First-principles data

When Pm-3m Ti3AlN(111) on R-3 MgTiO3(0001) is calculated with r2SCAN+rVV10, the minimum atom–atom distance between film and substrate is 1.93 Å and the dipole-induced potential shift at the interface is 2.15 eV. When GaN/Ga0.875In0.125N on Al0.5Ga0.5N(0001) is calculated with HSE06 + spin-orbit coupling, the conduction band offset of Ga0.875In0.125N with respect to GaN is -0.385 eV, the calculated bandgap of GaN is 3.29 eV and the calculated bandgap of Ga0.875In0.125N is 2.74 eV. We ran r2SCAN+rVV10 on fcc Ag (110) on top of orthorhombic Ag2BaSnSe4 (001), coincidence cell 2 (remark: this method failed a lab check: work of separation) and found that its W_sep is 0.997 J m-2. When the fcc Al (111)/rhombohedral Ba3As2O8 (0001) interface, coincidence cell 2 is calculated with r2SCAN+rVV10 with HSE06 band edges (remark: this method failed a lab check: a barrier's change between two metals on one substrate), the n-type Schottky barrier is 2.71 eV and the p-type Schottky barrier is 3.56 eV. When rhombohedral CaCO3 (21-34) on top of SiC (110) [F-43m] is calculated with r2SCAN+rVV10, the W_sep is 1.11 J m-2, the minimum atom–atom distance between film and substrate is 1.75 Å and the dipole-induced potential shift at the interface is -1.19 eV. We ran DFT (r2SCAN) on the amorphous Al0.9Er0.1O1.5–GaN interface (remark: a learned potential made the glass) and found that its ρ (insulator) is 3.66 g/cm3 and its ε_∞ of the gate dielectric is 2.78. We ran r2SCAN+rVV10 on orthorhombic AlInN2 (010) [wurtzite (10-10)] on top of cubic RbBr (100) and found that its W_sep is 0.389 J m-2, its minimum atom–atom distance between film and substrate is 2.92 Å and its dipole-induced potential shift at the interface is 1.21 eV. We ran r2SCAN+rVV10 on rhombohedral NaBiO3 (0001) on top of rhombohedral Al2O3 (0001) and found that its W_sep is 1.28 J m-2, its minimum atom–atom distance between film and substrate is 1.92 Å and its dipole-induced potential shift at the interface is -2.43 eV. We ran r2SCAN+rVV10 on rock-salt KF (100) on top of c-BN (110) and found that its W_sep is 0.709 J m-2, its minimum atom–atom distance between film and substrate is 1.52 Å and its dipole-induced potential shift at the interface is -4.19 eV. We ran HSE06 with r2SCAN's spin-orbit shift on BiTeBr/CdPSe3 bilayer and found that its calculated bandgap of CdPSe3 is 2.37 eV and its calculated bandgap of BiTeBr is 1.41 eV. We ran hybrid DFT (HSE06) on strontium trisulfide in Aea2, #41 and found that its calculated band gap E_g is 2.07 eV. When perovskite KMgH3 (100) on top of cubic SrTiO3 (100) is calculated with r2SCAN+rVV10, the minimum atom–atom distance between film and substrate is 1.90 Å. When tetragonal Sn (110) on top of hexagonal CaAgAs (10-10) is calculated with r2SCAN+rVV10 (remark: this method failed a lab check: work of separation), the W_sep is 1.49 J m-2. When Cmcm FeAl6(100) on Imma Zn2SnO4(100) [spinel (110)] is calculated with r2SCAN+rVV10, the minimum atom–atom distance between film and substrate is 1.76 Å and the dipole-induced potential shift at the interface is -0.716 eV. We ran DFT (r2SCAN) on a HfRh electrode on amorphous HfO2 (remark: a learned potential made the glass; this method failed a lab check: effective work function on HfO₂) and found that its EWF is 3.63 eV. We ran r2SCAN+rVV10 on cubic FeNi3 (110) on top of α-Li3N (10-10) (remark: this method failed a lab check: work of separation) and found that its W_sep is 2.04 J m-2. When rhombohedral YOF (0001) on top of hexagonal MoSe2 (0001) is calculated with r2SCAN+rVV10, the W_sep is 0.285 J m-2, the minimum atom–atom distance between film and substrate is 3.02 Å and the dipole-induced potential shift at the interface is -0.0676 eV. When the orthorhombic AuSn4 (110)/tetragonal Zr3GeO8 (101) interface is calculated with r2SCAN+rVV10 with HSE06 band edges (remark: this method failed a lab check: a barrier's change between two metals on one substrate), the n-type Schottky barrier is 1.80 eV and the p-type Schottky barrier is 3.92 eV. When trigonal Si3N4 (10-10)/perovskite CaSnO3 (001) is calculated with r2SCAN+rVV10 with HSE06 band edges, the valence band offset of Si3N4 with respect to CaSnO3 is 2.47 eV and the conduction band offset of Si3N4 with respect to CaSnO3 is 4.40 eV. When monoclinic TiO (001) on top of pyroxene-type BiGaO3 (001) is calculated with r2SCAN+rVV10, the minimum atom–atom distance between film and substrate is 1.85 Å and the dipole-induced potential shift at the interface is -1.21 eV. We ran r2SCAN+rVV10 on MgI2/GeS bilayer and found that its interlayer binding energy is 12.2 meV/Å^2, its d_int is 3.58 Å and its interface dipole (ID) is -0.154 eV. When V3C2 in Cmcm is calculated with DFT (r2SCAN), the bulk modulus is 288 GPa. When P4/mmm TiAl(101) on R-3c LaAlO3(10-14) is calculated with r2SCAN+rVV10 (remark: this method failed a lab check: work of separation), the W_sep is 1.80 J m-2. We ran r2SCAN+rVV10 on tetragonal Ti5Si4 (001) on top of tetragonal Ba2ZrO4 (001) and found that its minimum atom–atom distance between film and substrate is 1.91 Å and its dipole-induced potential shift at the interface is 3.16 eV. We ran r2SCAN+rVV10 on I4/mmm XeF2(101) on R-3m CaCN2(01-12), fit 2 and found that its W_sep is 0.408 J m-2, its minimum atom–atom distance between film and substrate is 2.38 Å and its dipole-induced potential shift at the interface is 0.316 eV. When MgI2/CdI2 bilayer is calculated with r2SCAN+rVV10, the interlayer binding energy is 8.89 meV/Å^2, the d_int is 3.84 Å and the interface dipole (ID) is -0.0202 eV. When orthorhombic OsAs2 (010) on top of cubic GaAs (110) is calculated with r2SCAN+rVV10, the W_sep is 1.62 J m-2, the minimum atom–atom distance between film and substrate is 2.48 Å and the dipole-induced potential shift at the interface is 0.0129 eV. We ran DFT (r2SCAN) on La2Rh in R-3m and found that its volumetric mass density is 6.54 g/cm3, its energy relative to competing phases is 15 meV per atom, its E_coh is 5.03 eV per atom and its total density of states (TDOS) at E_F is 0.91 per eV per atom. We ran r2SCAN+rVV10 with HSE06 band edges on the fcc Al (100)/pyrochlore La2Sn2O7 (100) interface (remark: this method failed a lab check: a barrier's change between two metals on one substrate) and found that its n-type Schottky barrier is 0.769 eV and its p-type Schottky barrier is 3.67 eV. We ran r2SCAN+rVV10 on orthorhombic Ba3P4 (010) on top of orthorhombic AlInN2 (100) [wurtzite (11-20)] and found that its W_sep is 0.960 J m-2, its minimum atom–atom distance between film and substrate is 2.56 Å and its dipole-induced potential shift at the interface is -0.938 eV. We ran r2SCAN+rVV10 on cubic PtAl (111) on top of cubic Rb2PbCl6 (111) (remark: this method failed a lab check: work of separation) and found that its W_sep is 1.69 J m-2. We ran r2SCAN+rVV10 on fcc Au (100) on top of orthorhombic AlO2H (100) (remark: this method failed a lab check: work of separation) and found that its W_sep is 0.474 J m-2.